Calculated properties

Within r2SCAN molecular dynamics, the recoil ejection of Si from the surface of bare p(2×2)-reconstructed Si0.5Ge0.5(100) surface with buckled dimers (kick 50° from the outward normal at a random open azimuth to the Si atom, which has 3 Si-Ge bonds to the surface and lies 0.88 Å below the highest atom, 1.22 nm² cell at 0 K, one trajectory after a recoil of 7.029 eV) is found to have a normal kinetic energy of the Si atom at 12.16 fs of 2.85 eV, a normal kinetic energy of the Si atom at 22.95 fs of 3.09 eV, a normal kinetic energy of the Si atom at 34.53 fs of 2.60 eV, a normal kinetic energy of the Si atom at 47.98 fs of 1.62 eV, a normal kinetic energy of the Si atom at 64.67 fs of 0.90 eV and a normal kinetic energy of the Si atom at 87.41 fs of 0.56 eV.
Within r2SCAN molecular dynamics, the recoil ejection of Si from the surface of p(2×2)-reconstructed clean Si(100) with buckled dimers (kick 50° from the outward normal at a random open azimuth to the Si atom, which has 3 Si-Si bonds to the surface and is outermost, 1.18 nm² cell at 0 K, one trajectory after a recoil of 14.27 eV) is found to have a normal kinetic energy of the Si atom at 8.31 fs of 5.49 eV, a normal kinetic energy of the Si atom at 17.1 fs of 4.59 eV, a normal kinetic energy of the Si atom at 26.47 fs of 3.47 eV, a normal kinetic energy of the Si atom at 37.39 fs of 2.44 eV, a normal kinetic energy of the Si atom at 50.84 fs of 1.57 eV and a normal kinetic energy of the Si atom at 69.37 fs of 0.70 eV.